With DFT (PBEsol), we obtain for PbGe2Si2 (Imm2, #44) an incompressibility of 62 GPa.
Calculations on Mg4AuGa (I422, #97) with DFT (PBEsol) (remark: without LO-TO splitting) yield a highest phonon wavenumber at q = 0 (without LO–TO splitting) of 258 cm^-1.
Calculations on MnAgAu2S4 (I-42m) with DFT-LDA yield a DOS within ~0.4 eV of EF of 0.528 states/eV per atom, a spin polarization P close to the Fermi level of 33.24 % and a highest spin magnetic moment among all atomic sites of 1.750 μ_B.
Calculations on Be4GeSn (R-3m, #166) with PET-OMAD-S (machine-learned potential) yield a VRH shear modulus G of 20.07 GPa, a Hill-averaged Young's modulus of 55.86 GPa, a C11 of 120.2 GPa, a C12 of 68.52 GPa, a C13 of 64.57 GPa and a C33 of 137.8 GPa.
Calculations on TlCdSbCl6 (P312) with r2SCAN meta-GGA yield a cell length a of 6.891 Å, a cell length c of 6.954 Å, a crystal density of 3.781 g/cm3 and a mean nearest-neighbor separation of 2.711 Å.
With PET-OMat-S (machine-learned potential), we obtain for InAl3P3As (Pmm2, #25) a direction-averaged lattice contribution to the thermal conductivity at 300 K of 27.47 W m⁻¹ K⁻¹ and an average lattice thermal conductivity of the isotopically pure crystal at 300 K of 27.53 W m⁻¹ K⁻¹.
With SevenNet-l3i5 (machine-learned potential), we obtain for GaAlNP (P3m1, #156) a V/N of 15 Å^3/atom.
With DFT (PBEsol), we obtain for TlSe-type InGaTe2 (under 1 GPa pressure) a V/N of 28 Å^3/atom.
Calculations on BaGa2Ge2 (I4/mmm) with mBEEF yield a DOS within ~0.2 eV of EF of 0.375 states/eV per atom.
With PBE0+SOC, we obtain for In7P6Sb (R3m, #160) (shear strain of +4.5% between the [1-100] and [11-20] directions) a ΔE vs. the undeformed cell of 6.700 meV/atom and a shear stress τ of 1.750 GPa.
Calculations on BaCaSn (P4/nmm, #129) with PET-OMat-S (machine-learned potential) yield a VRH shear modulus G of 14.73 GPa, a Hill-averaged Young's modulus of 36.64 GPa, a C11 of 46.31 GPa, a C12 of 6.93 GPa, a C13 of 16.82 GPa and a C33 of 41.08 GPa.
With r2SCAN meta-GGA, we obtain for Al4PAs3 (Pmm2, #25) a V/N of 22 Å^3/atom.